| Compound | Space group | Case | Functional | Remark | Result |
|---|---|---|---|---|---|
| w-AlN | - | biaxially strained by -2.25% in the (11-20) plane, cell otherwise fixed | r2SCAN | - | mean distance to the nearest neighbour 1.857 Å; shortest distance from Al to its first shell of neighbours 1.857 Å; longest distance from Al to its first shell of neighbours 1.870 Å |
| monoclinic Ag2CdGeSe3Te | Cm | biaxially strained by +1.6% in the (010) plane, cell otherwise fixed | r2SCAN | - | mean distance to the nearest neighbour 2.538 Å; shortest distance from Te to its first shell of neighbours 2.622 Å; longest distance from Te to its first shell of neighbours 2.875 Å |
| trigonal barium cadmium oxide (BaCd2O3) | P-3m1 | - | r2SCAN | - | mean distance to the nearest neighbour 2.454 Å; lattice constant a 3.552 Å; lattice constant c 8.450 Å; mean distance from the Ba site to its 6 nearest neighbours 2.643 Å |
| CoIn | Pm-3m | on the lattice of RhIn | r2SCAN | - | mean distance to the nearest neighbour 2.775 Å; mean distance from the Co site to its 8 nearest neighbours 2.775 Å |
| Pb3S2Se | Cmc21 | on the lattice of Hg3S2Se | PBEsol | - | mean distance to the nearest neighbour 2.692 Å; mean distance from the Pb site to its 4 nearest neighbours 2.862 Å |
| Cu2ZnIn2Se5 | Cm | on the lattice of Cu2CdIn2Se5 | r2SCAN | - | mean distance to the nearest neighbour 2.495 Å; mean distance from the Zn site to its 4 nearest neighbours 2.516 Å |
| YAgZn | P-6m2 | on the lattice of YAgAl | r2SCAN | - | mean distance to the nearest neighbour 2.841 Å; mean distance from the Zn site to its 3 nearest neighbours 2.666 Å |
| orthorhombic TiPtPd2 intermetallic | Cmcm | constrained to the TiPtNi2 lattice | r2SCAN | - | mean distance to the nearest neighbour 2.591 Å; mean distance from the Pd site to its 12 nearest neighbours 2.617 Å |
| tetragonal cesium barium arsenide (CsBaAs) | P4/nmm | constrained to the CsBaP lattice | r2SCAN | - | mean distance to the nearest neighbour 3.432 Å; mean distance from the As site to its 4 nearest neighbours 3.286 Å |
| tetragonal ZrTi2GeO8 | I-4 | constrained to the Hf2ZrGeO8 lattice | HSE06 | - | mean distance to the nearest neighbour 1.889 Å; mean distance from the Ti site to its first shell of neighbours 2.072 Å |
| ZrGaZn2 | I4/mmm | on the lattice of ZrGaAl2 | PBEsol | - | mean distance to the nearest neighbour 2.753 Å; mean distance from the Zn site to its 12 nearest neighbours 2.911 Å |
| chalcopyrite ZnGeP2 | - | +1.12% shear, axes [100] and [001] | r2SCAN | - | mean distance to the nearest neighbour 2.337 Å; shortest distance from Zn to its first shell of neighbours 2.356 Å; longest distance from Zn to its first shell of neighbours 2.364 Å |
| trigonal CsScGeBr6 | P312 | +1.5% shear, axes [11-20] and [0001] | r2SCAN | - | mean distance to the nearest neighbour 2.782 Å; shortest distance from Br to its first shell of neighbours 2.660 Å; longest distance from Br to its first shell of neighbours 2.799 Å |
| MAX-phase V2GaC | - | biaxially strained by +3% in the (0001) plane, cell otherwise fixed | r2SCAN | - | mean distance to the nearest neighbour 2.216 Å; shortest distance from Ga to its first shell of neighbours 2.742 Å; longest distance from Ga to its first shell of neighbours 3.005 Å |
| monoclinic indium aluminum sulfide (In3AlS6) | Cm | constrained to the In3AlSe6 lattice | r2SCAN+D3(BJ) | - | mean distance to the nearest neighbour 2.426 Å; mean distance from the S site to its first shell of neighbours 2.518 Å |
| hexagonal AlZr3 intermetallic | P-6m2 | constrained to the MgZr3 lattice | r2SCAN | - | mean distance to the nearest neighbour 3.135 Å; mean distance from the Al site to its 12 nearest neighbours 3.154 Å |
| 2H-WSe2 | P63/mmc | under uniaxial strain of +1% in the [11-20] direction, other dimensions fixed | r2SCAN+D3(BJ) | - | mean distance to the nearest neighbour 2.529 Å; shortest distance from W to its first shell of neighbours 2.529 Å; longest distance from W to its first shell of neighbours 2.536 Å |
| Zr2SnPtSe8 | P3m1 | +3% biaxial strain in the (0001) plane, other dimensions held | r2SCAN+D3(BJ) | - | mean distance to the nearest neighbour 2.678 Å; shortest distance from Se to its first shell of neighbours 2.553 Å; longest distance from Se to its first shell of neighbours 2.733 Å |
| rhombohedral zinc titanium tin oxide (Zn2TiSnO6) | R3 | constrained to the Zn2HfSnO6 lattice | HSE06 | - | mean distance to the nearest neighbour 1.965 Å; mean distance from the Ti site to its 6 nearest neighbours 2.005 Å |
| tetragonal barium platinum zinc silicide (BaPtZn2Si) | I4mm | constrained to the BaPtZn2Ge lattice | r2SCAN | - | mean distance to the nearest neighbour 2.701 Å; mean distance from the Si site to its 5 nearest neighbours 2.585 Å |
| trigonal Sn3Se4Te2 | P-3m1 | under uniaxial strain of +1.6% in the [11-20] direction, other dimensions fixed | r2SCAN+D3(BJ) | - | mean distance to the nearest neighbour 2.775 Å; shortest distance from Sn to its first shell of neighbours 2.734 Å; longest distance from Sn to its first shell of neighbours 2.908 Å |
| rhombohedral Al2TeS | R3m | constrained to the Ga2TeS lattice | PBEsol | - | mean distance to the nearest neighbour 2.685 Å; mean distance from the Al site to its 6 nearest neighbours 2.780 Å |
| triclinic manganese chromium sulfide (MnCr2S4) | P-1 | constrained to the MnCr2Se4 lattice | PBEsol | - | mean distance to the nearest neighbour 2.430 Å; mean distance from the S site to its first shell of neighbours 2.495 Å |
| tetragonal Ta2Pd intermetallic | P4/nmm | +1.5% shear, axes [001] and [100] | r2SCAN | - | mean distance to the nearest neighbour 2.738 Å; shortest distance from Ta to its first shell of neighbours 2.703 Å; longest distance from Ta to its first shell of neighbours 3.296 Å |
| rhombohedral Pb2Zn2Se3Te | R3m | constrained to the Cd2Zn2Se3Te lattice | r2SCAN | - | mean distance to the nearest neighbour 2.560 Å; mean distance from the Pb site to its 4 nearest neighbours 2.786 Å |
| orthorhombic InAsO4 | Cmcm | constrained to the InVO4 lattice | r2SCAN | - | mean distance to the nearest neighbour 1.767 Å; mean distance from the As site to its 4 nearest neighbours 1.707 Å |
| tetragonal In2GaP2As | I-4m2 | biaxially strained by +3% in the (001) plane, cell otherwise fixed | r2SCAN | - | mean distance to the nearest neighbour 2.544 Å; shortest distance from P to its first shell of neighbours 2.472 Å; longest distance from P to its first shell of neighbours 2.597 Å |
| monoclinic MgHf2In intermetallic | C2/m | - | r2SCAN | doubtful: the k-mesh, or the interpolation on it, may be too coarse | mean distance to the nearest neighbour 3.077 Å |
| monoclinic Ba2Li3Al intermetallic | Cm | constrained to the Ba2Zn3Al lattice | PBEsol | - | mean distance to the nearest neighbour 2.871 Å; mean distance from the Li site to its first shell of neighbours 2.774 Å |
| cinnabar-type HgSe | - | constrained to the CdSe lattice | r2SCAN | - | mean distance to the nearest neighbour 2.529 Å; mean distance from the Hg site to its 4 nearest neighbours 2.792 Å |
| orthorhombic Cu2ZnSiS2Se2 | Fmm2 | biaxially strained by -3% in the (001) plane, cell otherwise fixed | HSE06 | - | mean distance to the nearest neighbour 2.219 Å; shortest distance from Zn to its first shell of neighbours 2.339 Å; longest distance from Zn to its first shell of neighbours 2.412 Å |
| SrCu2O2 | I41/amd | +1.5% biaxial strain in the (001) plane, other dimensions held | r2SCAN | - | mean distance to the nearest neighbour 1.970 Å; shortest distance from Cu to its first shell of neighbours 1.845 Å; longest distance from Cu to its first shell of neighbours 1.845 Å |